Crystal  System  Method  Remark  Transition level above valence band of 4H-SiC (0/-1) [eV]
near-interfacial Si-site C in the SiO2/4H-SiC(11-20) system  2.1 Å into the amorphous SiO2 from interface 2, at a site bonded to 4 O  HISS  one site in one model; includes a wider rearrangement of the stack; involves a charge that breaks a bond of the interface's own; the same calculation in HSE06 missed its lab check  2.11